Computed values

DFT-r2SCAN run on La2Fe2Al2C(010) (C2/m, No. 12), 4.2 Å slab finished: mean nearest-neighbor separation = 2.142 Å, slab thickness d between the centres of the outermost atoms = 2.628 Å, shortest interatomic distance d_min = 1.735 Å
DFT-PBEsol run on La3Y2ScO9 (Cm, No. 8) finished: unit-cell edge length a = 19.27 Å, unit cell dimension b = 3.806 Å, c = 5.924 Å
optB86b-vdW run on germanium monophosphide (GeP) (R-3m, No. 166), two-dimensional (2D) nanosheet, 1-layer slab (remark: doubtful: it includes the strain energy of another functional's geometry) finished: formation energy = 0.10 eV/atom
MACE-MPA-0 (machine-learned potential) run on Rb2Al3 (I4/mmm) finished: modulus of rigidity (Hill average) = 11.37 GPa, VRH Young's modulus = 27.88 GPa, elastic stiffness constant C11 = 48.62 GPa, elastic stiffness constant C12 = 6.43 GPa, elastic stiffness constant C13 = 8.01 GPa, elastic stiffness constant C33 = 20.95 GPa
DFT-r2SCAN run on PtCu2 (P-3m1), (10-10) surface, 11.6 Å film finished: surface formation energy = 1.85 J/m²
DFT-HSE06 run on Nb5S4(101) (I4/m, No. 87), 9.3 Å slab finished: work function φ = 3.65 eV
BEEF-vdW run on YFe4Ge2, slab model of the (100) surface, thickness of about 7 Å, with substitution of the outermost Ge by Sn finished: work function φ = 4.56 eV
r²SCAN+SOC run on LaZnAl(110) (C2/m, No. 12), 15.8 Å slab finished: electronic density of states near the Fermi level (within about 0.2 eV) = 0.532 states/eV per atom
DFT-r2SCAN run on CaMg11Pd (C2/m, No. 12), neutral point defect V_{Ca}, relative to the pure elements, supercell of 52 atoms finished: E_form = 2.31 eV
MACE-MPA-0 (machine-learned potential) run on Hf8Ni4As3P (Cm, No. 8) finished: modulus of rigidity (Hill average) = 69.36 GPa, VRH Young's modulus = 179.7 GPa, highest zone-center phonon frequency of the computed cell = 297.3 1/cm, ΔE_mix vs. P21/m Hf2NiP and P21/m Hf2NiAs = 1.793 meV per atom, VRH Poisson's ratio = 0.295, isotropic aggregate VP = 4.500 km s⁻¹
DFT-r2SCAN run on ZrGa2(010) (Cmmm, No. 65), 19.2 Å slab finished: electronic density of states near the Fermi level (within about 0.2 eV) = 0.356 states/eV per atom
DFT-PBEsol run on Ge2PtS2Te2, neutral point defect V_{Ge} in a sheet, cell size N_atoms = 35 (remark: doubtful) finished: VBM depth below vacuum = 5.11 eV
mBEEF run on VMoSb4 (Cm) finished: electronic density of states near the Fermi level (within about 0.4 eV) = 0.491 states/eV per atom
DFT-r2SCAN run on Hf2Ta3Nb3C8 (C2/m, No. 12), point defect N_{C} (next to 1 Hf, 2 Nb and 3 Ta), 12.5% N-doped finished: unit-cell edge length a = 11.02 Å, unit cell dimension b = 6.376 Å, c = 6.383 Å, average distance from the dopant site to its 6 nearest neighbors = 2.305 Å, ΔV/V (per-atom volumes) = -0.345 %
DFT-r2SCAN run on CsAgTeS3 (P2_1/c, No. 14), point defect Cd_{Ag}, 1 of 4 replaced (remark: doubtful) finished: computed largest Eg near the Fermi energy = 1.331 eV; vs measured: undoped CsAgTeS3 (β-KAgTeS3 type): band gap = 2.4 eV
r²SCAN+SOC run on Ti2Ru3Ga (P4/mmm), (110) surface, 8.6 Å film (remark: doubtful: it includes the strain energy of another functional's geometry) finished: surface formation energy = 2.52 J/m²
DFT-r2SCAN run on LiVSi2O6 clinopyroxene(001) (C2/c, No. 15), 7.4 Å slab finished: surface formation energy = 1.50 J/m²
SCAN+rVV10 run on Y4SnBi2 (I-42d, No. 122), point defect Pb_{Sn}, 1 of 4 replaced finished: electronic density of states near the Fermi level (within about 0.4 eV) = 0.852 states/eV per atom
DFT-r2SCAN run on CaY2HfP4 (P2/m, No. 10) finished: electronic density of states near the Fermi level (within about 0.4 eV) = 0.127 states/eV per atom
MACE-MPA-0 (machine-learned potential) run on Ba2Ag (I4/mmm, No. 139) (remark: without LO-TO splitting) finished: maximum zone-center phonon frequency (no LO-TO splitting) = 76 1/cm
SOGGA11 run on InGa3N2Sb2 (C2, No. 5) finished: electronic density of states near the Fermi level (within about 0.4 eV) = 0.104 states/eV per atom
DFT-r2SCAN run on Co2ZnSn4 (R-3m, No. 166), neutral point defect Zn_{Sn} (9-fold site), relative to the pure elements, supercell of 28 atoms finished: E_form = 0.59 eV
DFT-HSE06 run on ZrNi2Cu (I4/mmm, No. 139), neutral point defect V_{Zr}, relative to the pure elements, supercell of 32 atoms (remark: doubtful: it includes the strain energy of another functional's geometry) finished: E_form = 3.63 eV
optPBE-vdW run on copper indium ditelluride (CuInTe2) (Pmn2_1, No. 31), neutral point defect Cu_{i}, relative to the pure elements, supercell of 32 atoms (remark: doubtful: it includes the strain energy of another functional's geometry) finished: E_form = 1.10 eV
DFT (LDA) run on HfTa2Si2 (P4/mbm, No. 127) finished: electronic density of states near the Fermi level (within about 0.4 eV) = 0.308 states/eV per atom
DFT-PBEsol run on Cr3N2, slab model of the (0001) surface, thickness of about 7 Å, with substitution of the outermost N by O finished: work function φ = 5.18 eV
DFT-r2SCAN run on YURh4B4C2 (Cmmm, No. 65) (remark: doubtful) finished: formation energy = -0.62 eV/atom
DFT-HSE06 run on La8P4S3 (C2/m, No. 12) finished: electronic density of states near the Fermi level (within about 0.4 eV) = 0.406 states/eV per atom
DFT-r2SCAN run on BaLa2Se3 (P-3m1, No. 164), neutral point defect Ba_{La}, cell size N_atoms = 24 finished: mean outward NN displacement Δr around the defect = 0.101 Å, largest host-atom relaxation distance = 0.125 Å
optPBE-vdW run on Na6AsBi (P-6m2), (11-20) surface, 5.2 Å film (remark: doubtful: it includes the strain energy of another functional's geometry) finished: surface formation energy = 0.33 J/m²
DFT-r2SCAN run on EuIn4, slab model of the (110) surface, thickness of about 9 Å, with substitution of the outermost In by Mg finished: electron spin polarization in an energy window around EF = 22.34 %, max. atomic spin moment ms = 6.990 μ_B
DFT-r2SCAN run on NbCr2Se6 (C2/m), neutral B interstitial, 27-atom cell finished: electronic density of states near the Fermi level (within about 0.4 eV) = 0.322 states/eV per atom, electron spin polarization in an energy window around EF = 52.11 %, net spin magnetization integrated over the cell = 16.13 μ_B, max. atomic spin moment ms = 2.946 μ_B